Br1 Cl1 S2 Sb2 (space group Pmc2<sub>1</sub>, orthorhombic) | derived from a calculation of effective masses (r2SCAN on HSE06+D3's structure, without spin-orbit coupling) | r2SCAN limited electron DOS effective mass: 1.79 mₑ